DFT results

Within optPBE-vdW, the point defect Al_Zn in Zn2Ni2Ca3Sb4 (P-3m1) (1 of 6 replaced) is found to have a density of states within about 0.4 eV of the Fermi energy of 0.480 states/eV per atom. Within r²SCAN, the point defect Zn_Cu (site 1 of 2) in Cu2PtMn (I-4m2) (1 of 16 replaced) is found to have a density of states within about 0.4 eV of the Fermi energy of 0.314 states/eV per atom, a DOS spin polarization near E_F of 2.86 %, a M_tot per cell of 0.161 Bohr magnetons and a maximum local spin moment of 4.055 Bohr magnetons. Within r2SCAN-L, Mo6W (I4/mmm) is found to have a density of states within about 0.4 eV of the Fermi energy of 0.630 states/eV per atom. Within BEEF-vdW, GaZnHf4N2 (P-6m2) is found to have a density of states within about 0.4 eV of the Fermi energy of 0.328 states/eV per atom. Within PBEsol, the point defect Ga_Si (next to 6 Ti) in Ti5WC4Si2 (P3m1) (1 of 8 replaced) is found to have a density of states within about 0.4 eV of the Fermi energy of 0.307 states/eV per atom. The point defect W_Mo^0 in CoRu5MoW (Amm2) (periodic cell with 32 atoms) was studied in HSE06, where its density of states within about 0.4 eV of the Fermi energy equals 0.606 states/eV per atom. Ag5La4Ca (P4/mmm) was studied in r2SCAN+SOC, where its density of states within about 0.4 eV of the Fermi energy equals 0.868 states/eV per atom. Within r²SCAN, the point defect V_La^0 (next to 1 As, 2 Bi and 3 Se) in BiLa4AsSe2 (P2/m) (periodic cell with 32 atoms) is found to have a density of states within about 0.4 eV of the Fermi energy of 0.355 states/eV per atom. Mn12La (I4/mmm) was studied in r2SCAN+rVV10 (remark: doubtful), where its density of states within about 0.4 eV of the Fermi energy equals 0.997 states/eV per atom, its DOS spin polarization near E_F equals -21.00 % and its maximum local spin moment equals 3.136 Bohr magnetons. P substituting for C in Ta2CN (P-6m2) (1 in 8) was studied in PBEsol, where its density of states within about 0.4 eV of the Fermi energy equals 0.475 states/eV per atom. Ga substituting for Ge (5-fold site) in La3Pd4Ge4 (C2/m) (1 in 12) was studied in HSE06, where its density of states within about 0.4 eV of the Fermi energy equals 0.489 states/eV per atom. Within r2SCAN+rVV10, ScNi8P2 (C2/m) is found to have a density of states within about 0.4 eV of the Fermi energy of 0.779 states/eV per atom.